Calculated properties

## isolated system of one neutral sulfur atom and one neutral chlorine atom, lowest-energy state found, zero impact parameter, as a function of c.m. collision energy
scalar-relativistic PBE0 results
remark: not checked against measurements
classical turning point at 1000 eV: 0.4339 angstrom
classical turning point at 3000 eV: 0.2703 angstrom

## an isolated pair of neutral Zn and Sb atoms, lowest electronic state found, head-on collision, by centre-of-mass energy
scalar-relativistic MP2 results
remark: not checked against measurements
classical turning point at 1 eV: 2.179 angstrom
classical turning point at 3 eV: 1.890 angstrom
classical turning point at 10 eV: 1.633 angstrom
classical turning point at 30 eV: 1.380 angstrom
classical turning point at 100 eV: 1.110 angstrom
classical turning point at 300 eV: 0.881 angstrom

## isolated system of one neutral chlorine atom and one neutral potassium atom, lowest-energy state found, zero impact parameter, as a function of c.m. collision energy
scalar-relativistic PBE0 results
remark: not checked against measurements
classical turning point at 1 eV: 1.846 angstrom
classical turning point at 3 eV: 1.761 angstrom
classical turning point at 10 eV: 1.568 angstrom
classical turning point at 30 eV: 1.277 angstrom
classical turning point at 100 eV: 0.967 angstrom
classical turning point at 300 eV: 0.710 angstrom

## an isolated pair of neutral N and Tl atoms, lowest electronic state found, head-on collision, by centre-of-mass energy
scalar-relativistic PBE0 results
remark: not checked against measurements
classical turning point at 300 eV: 0.693 angstrom
classical turning point at 1000 eV: 0.483 angstrom
classical turning point at 3000 eV: 0.3228 angstrom

## isolated system of one neutral nickel atom and one neutral rhodium atom, lowest-energy state found, zero impact parameter, as a function of c.m. collision energy
scalar-relativistic MP2 results
remark: not checked against measurements; far from CCSD(T), as second order isn't enough
classical turning point at 3 eV: 1.558 angstrom
classical turning point at 10 eV: 1.439 angstrom

## isolated system of one neutral iodine atom and one neutral tantalum atom, lowest-energy state found, zero impact parameter, as a function of c.m. collision energy
scalar-relativistic CCSD(T) results
remark: not checked against measurements
classical turning point at 1000 eV: 0.747 angstrom

## an isolated pair of neutral Cu and Se atoms, lowest electronic state found, head-on collision, by centre-of-mass energy
scalar-relativistic PBE0 results
remark: not checked against measurements
classical turning point at 1 eV: 1.668 angstrom
classical turning point at 3 eV: 1.593 angstrom
classical turning point at 10 eV: 1.437 angstrom
classical turning point at 30 eV: 1.238 angstrom
classical turning point at 100 eV: 0.997 angstrom
classical turning point at 300 eV: 0.794 angstrom

## an isolated pair of neutral Ti atoms, lowest electronic state found, head-on collision, by centre-of-mass energy
scalar-relativistic PBE0 results
remark: not checked against measurements
classical turning point at 1 eV: 1.562 angstrom
classical turning point at 3 eV: 1.484 angstrom
classical turning point at 10 eV: 1.333 angstrom
classical turning point at 30 eV: 1.148 angstrom
classical turning point at 100 eV: 0.909 angstrom
classical turning point at 300 eV: 0.695 angstrom

## isolated system of one neutral potassium atom and one neutral xenon atom, lowest-energy state found, zero impact parameter, as a function of c.m. collision energy
scalar-relativistic CCSD(T) results
remark: not checked against measurements
classical turning point at 1 eV: 2.710 angstrom
classical turning point at 3 eV: 2.361 angstrom
classical turning point at 10 eV: 1.967 angstrom
classical turning point at 30 eV: 1.590 angstrom
classical turning point at 100 eV: 1.197 angstrom
classical turning point at 300 eV: 0.882 angstrom

## an isolated pair of neutral O and Pt atoms, lowest electronic state found, head-on collision, by centre-of-mass energy
scalar-relativistic Hartree-Fock results
remark: not checked against measurements
classical turning point at 300 eV: 0.689 angstrom
classical turning point at 1000 eV: 0.490 angstrom
classical turning point at 3000 eV: 0.3317 angstrom

## isolated system of one neutral sulfur atom and one neutral palladium atom, lowest-energy state found, zero impact parameter, as a function of c.m. collision energy
scalar-relativistic PBE0 results
remark: not checked against measurements
classical turning point at 1000 eV: 0.551 angstrom
classical turning point at 3000 eV: 0.3769 angstrom

## isolated system of one neutral krypton atom and one neutral ruthenium atom, lowest-energy state found, zero impact parameter, as a function of c.m. collision energy
scalar-relativistic r2SCAN results
remark: not checked against measurements
classical turning point at 1000 eV: 0.647 angstrom
classical turning point at 3000 eV: 0.4639 angstrom